First-principles data

| compound | symmetry | case | method | calculated energy gap [eV] | experiment |
|---|---|---|---|---|---|
| tetragonal ordered Na0.5Cs0.5Cl0.5I0.5 | #123 | - | PBEsol | 3.40 | - |
| wurtzite LiF | #186 | under 6 GPa | GW (G₀W₀@PBE) | 12.39 | LiF (Fm-3m) at ambient pressure: band gap 13.6 eV (direct, at zone centre) |
| Al2B3N3P2 | Cm | at 5 GPa | HSE03 | 1.33 | - |
| rhombohedral ordered Mg0.5Zn0.5SiO3 | #146 | same cell size and shape as CdZnSi2O6 | PBEsol | 3.72 | - |
| orthorhombic FePt2Ni9 | #65 | biaxially strained by +4.5% in the (001) plane | PBEsol | 0.00 | - |
| orthorhombic ordered Ga0.75Al0.25P | #38 | under 6 GPa | GW (G₀W₀@PBEsol) | 2.02 | - |
| Ba2VNbO6 | P4/mmm | +1.5% uniaxial strain along [001], other dimensions held | PBEsol | 0.00 | - |
| TiHfCN | R3m | +3% uniaxial strain along [0001], other dimensions held | PBE | 0.00 | - |
| orthorhombic Ba2SnTiO6 | #25 | - | GW (G₀W₀@PBE) | 3.16 | - |
| tetragonal GeHf5N8 | #82 | biaxially strained by -2.25% in the (001) plane | HSE06@PBE | 2.85 | - |
| Cu2Co3 | P-3m1 | on the lattice of Cu2Al3 | PW91 | 0.00 | - |
| B4N3As | P-6m2 | - | LDA | 0.36 | - |